Computed values

PET-OMat-S (machine-learned potential) gives the (110) surface of Fe2NiNO (I4mm) (5.9 Å film) a surface energy σ of 0.75 J m⁻². WC predicts that the B2 cesium chloride(110) surface (d_slab = 11.5 Å) (remark: doubtful: it includes the strain energy of another functional's geometry) has a surface energy σ of 0.16 J m⁻². DFT-PBE gives the rhombohedral In₄GaAs₂Sb₃(112̄0) surface (R3m) (d_slab = 4.5 Å) a surface energy σ of 0.27 J m⁻². DFT-PBEsol gives the tetragonal ScIrSi₃(100) surface (I4mm) (d_slab = 8.1 Å) a surface energy σ of 1.26 J m⁻². revPBE gives the tetragonal Co₂ZrSi₂(100) surface (I4/mmm) (d_slab = 7.4 Å) a surface energy σ of 2.56 J m⁻². DFT (LDA) gives the orthorhombic TaNbAsP(010) surface (Imm2) (d_slab = 3.4 Å) (remark: doubtful: it includes the strain energy of another functional's geometry) a surface energy σ of 2.22 J m⁻². optB86b-vdW predicts that the (010) surface of PdNiGe2 (Pmn21) (5.6 Å film) (remark: doubtful: it includes the strain energy of another functional's geometry) has a surface energy σ of 1.57 J m⁻². DFT (r2SCAN) gives the orthorhombic Ta₂CSe(010) surface (Imm2) (d_slab = 8.1 Å) (remark: doubtful: it includes the strain energy of another functional's geometry) a surface energy σ of 2.19 J m⁻². PBE+D4 predicts that the (110) surface of Li2AgAl (F-43m) (11.0 Å film) (remark: doubtful: it includes the strain energy of another functional's geometry) has a surface energy σ of 1.07 J m⁻². PBE+D3(BJ) gives the orthorhombic Al₅PAs₃Sb(010) surface (Imm2) (d_slab = 6.1 Å) (remark: doubtful: it includes the strain energy of another functional's geometry) a surface energy σ of 0.97 J m⁻². DFT-PBE predicts that the orthorhombic IrPtSi₂(010) surface (Pmc2₁) (d_slab = 12.2 Å) has a surface energy σ of 2.08 J m⁻². PET-OMat-S (machine-learned potential) gives the tetragonal LaNiSi(110) surface (I4₁md) (d_slab = 7.3 Å) a surface energy σ of 1.06 J m⁻². LAK predicts that the hexagonal indium(III) nitride(112̄0) surface (d_slab = 8.8 Å) (remark: doubtful: it includes the strain energy of another functional's geometry) has a surface energy σ of 1.55 J m⁻². PET-OMat-S (machine-learned potential) predicts that the (11-20) surface of MgZr (R-3m) (9.1 Å film) has a surface energy σ of 1.24 J m⁻². DFT-PBE predicts that the trigonal Li₂HfN₂(101̄1) surface (P3̄m1) (d_slab = 5.0 Å) has a surface energy σ of 1.30 J m⁻². DFT (r2SCAN) gives the (001) face of tetragonal chalcocite (cuprous sulfide) (d_slab = 10.4 Å) a surface energy σ of 0.54 J m⁻². MACE-MPA-0+D3(BJ) (machine-learned potential) gives the (100) surface of HfZrSe4 (I-4m2) (7.9 Å film) a surface energy σ of 0.49 J m⁻². MACE-MPA-0 (machine-learned potential) predicts that the orthorhombic ordered Ta₀.₅Nb₀.₅N(100) surface (Imm2) (d_slab = 7.3 Å) has a surface energy σ of 2.57 J m⁻². AM05 gives the rhombohedral ordered Ge₀.₅Si₀.₅C(112̄0) surface (R3m) (d_slab = 4.7 Å) (remark: doubtful: it includes the strain energy of another functional's geometry) a surface energy σ of 2.05 J m⁻². DFT-PBEsol predicts that the monoclinic HfTiGe₂Si₂(100) surface (C2) (d_slab = 6.6 Å) (remark: doubtful: it includes the strain energy of another functional's geometry) has a surface energy σ of 1.82 J m⁻². MACE-MPA-0 (machine-learned potential) predicts that the tetragonal WGeSi(110) surface (I4mm) (d_slab = 11.6 Å) has a surface energy σ of 1.50 J m⁻². RPBE predicts that the orthorhombic Fe₂CoNi(110) surface (Pmmm) (d_slab = 8.2 Å) (remark: doubtful: it includes the strain energy of another functional's geometry) has a surface energy σ of 2.23 J m⁻². DFT (r2SCAN) predicts that the tetragonal Zr₂TiN₃(110) surface (I4/mmm) (d_slab = 9.0 Å) (remark: doubtful: it includes the strain energy of another functional's geometry) has a surface energy σ of 1.52 J m⁻². EAM (force field) predicts that the cubic TiCo(110) surface (Pm3̄m) (d_slab = 8.3 Å) has a surface energy σ of 1.70 J m⁻².